tetragonal IrPt4Pd3 (space group I4/mmm) was studied in PBEsol, where its C33 equals 341.3 GPa, its C44 equals 105.3 GPa, its ν_H equals 0.352, its polycrystalline longitudinal sound velocity equals 4.582 km s⁻¹, its transverse sound velocity v_t of the polycrystalline aggregate equals 2.189 km s⁻¹ and its elastic Debye temperature θ_D equals 299.3 K.

Sn replacing Ir in cubic CsBaIrH6 (space group F-43m) (1 of 8 replaced) was studied in r2SCAN, where its unit-cell edge length a equals 8.409 angstrom, its average of the 6 shortest interatomic distances from the doping site equals 1.869 angstrom and its volumetric strain based on volume per atom equals 1.134 %.

Within HSE06, tetragonal SrPdAuSi2(100) (space group I-4m2) (4.3 Å thick film) is found to have a calculated E_gap of 0.0 eV.

A (10-10)-oriented film of SrPt2CuSi2 (ca. 11 Å thick, in the ordered crystal's own setting, outermost Pt sites occupied by Pd) was studied in PBEsol, where its work function φ equals 4.4 eV.

In replacing Ge in orthorhombic Sr2GeO4 (space group Fddd) (1 of 4 replaced) was studied in LDA, where its net magnetic moment of the simulation cell (spin only) equals 0.997 μ_B and its highest spin moment of any atom equals 0.136 μ_B.

In4Al4N2As3P3 (space group Cm) was studied in PET-MAD-S 1.6 (machine-learned potential), where its polycrystalline longitudinal sound velocity equals 5.297 km s⁻¹, its transverse sound velocity v_t of the polycrystalline aggregate equals 2.873 km s⁻¹ and its elastic Debye temperature θ_D equals 346.3 K.

Sb substituting for P (site 2 of 3) in In6P5As (space group P-4m2) (1 in 10) was studied in HISS, where its calculated largest E_g near the Fermi energy equals 1.458 eV and its calculated energy gap between occupied and unoccupied states equals 1.458 eV.

A free-standing 2D crystal of trigonal PtSSe (space group P-3m1) (1-layer slab) was studied in rev-vdW-DF2 (remark: doubtful), where its ionization energy equals 5.8 eV.

orthorhombic SnGe3(001) (space group Cmcm) (slab thickness 6.3 Å, H-passivated) was studied in HSE06, where its EA equals 3.2 eV.

Neutral antisite Y on the Mg sublattice (site 1 of 2) in hexagonal CaMg6Y (space group P-6m2) (48 atoms per supercell) was studied in HSE06, where its DOS within ~0.4 eV of E_F equals 0.573 states/eV per atom.

Within HSE06, P substituting for Se in Y2TeSe (space group P63/mmc) (1 in 8) is found to have a DOS within ~0.4 eV of E_F of 0.274 states/eV per atom.

Neutral interstitial Cu in monoclinic HfSn3O8 (space group P2) (24 atoms per supercell) was studied in r2SCAN, where its maximum host-atom displacement equals 0.181 angstrom.

Within MACE-MPA-0+D3(BJ) (machine-learned potential), neutral antisite Na on the Bi sublattice in monoclinic Na2AcBiSe4 (space group P2/m) (relative to the pure elements, supercell of 32 atoms) is found to have a formation energy E_f of 0.2 eV.

Within SOGGA11, Fe replacing Ni in tetragonal Pd6NiCu (space group P4/mmm) (1 of 4 replaced) is found to have a DOS within ~0.4 eV of E_F of 1.340 states/eV per atom, a spin polarisation near the Fermi level of -22.61 %, a net magnetic moment of the simulation cell (spin only) of 8.295 μ_B and a highest spin moment of any atom of 3.243 μ_B.

hexagonal SrCuP(11-20) (space group P-6m2) (10.1 Å thick film) was studied in PET-OMat-S (machine-learned potential), where its surface energy γ equals 0.9 J m⁻².

trigonal Rh2Al3 (space group P-3m1) was studied in SOGGA11, where its mean atomic volume equals 15 Å^3/atom.

Within MACE-MPA-0 (machine-learned potential), a neutral vacancy on the Nb sublattice (site 2 of 2) in rhombohedral Nb4GaC2 (space group R-3m) (relative to the pure elements, supercell of 28 atoms) is found to have a formation energy E_f of 3.4 eV.

Neutral antisite W on the Ta sublattice (site 2 of 2) in orthorhombic Ta2NbWS8 (space group Pmm2) (relative to the pure elements, supercell of 24 atoms) was studied in r²SCAN+D3(BJ), where its formation energy E_f equals 0.9 eV.

Within HSEsol, BaScCuSe3 (space group P21/m) is found to have a calculated minimum direct band gap of 1.270 eV.

Within r²SCAN+D3(BJ)-ATM, Zn3Ga2Se6 (space group R3) is found to have a calculated largest E_g near the Fermi energy of 1.757 eV and a calculated energy gap between occupied and unoccupied states of 1.757 eV.

Within PBEsol+DMFT, trigonal NbWMn4(10-10) (space group P-3m1) (4.1 Å thick film) is found to have a calculated E_gap of 0.0 eV.

polar orthorhombic ZrO2(110) (10.9 Å thick film) was studied in r2SCAN, where its surface energy γ equals 1.6 J m⁻². Measurements on ZrO2 (monoclinic, P21/c) find a mean surface energy of 1.9 J/m² (surface enthalpy, derived from experimental data).

The (10-10) surface of HfPo (space group P63/mmc) (12.8 Å film) was studied in r2SCAN, where its surface energy γ equals -0.1 J m⁻².

orthorhombic Ba3OsRu2Rh3P6 (space group F222) was studied in PBEsol, where its ΔH_f equals -1.0 eV/atom.